Calculated properties

Ba₂PdPtIn₄ [#38], (100) facet, terminated by a half-occupied layer of In over BaPd | r²SCAN | work function Φ 3.4 eV
α-Al2O3 [R-3c], C on Al's site next to interstitial H | HSE06 (remark: C_Al–H_i(+2) may not be converged; shallow levels aren't counted) | most positive stable charge state 2 e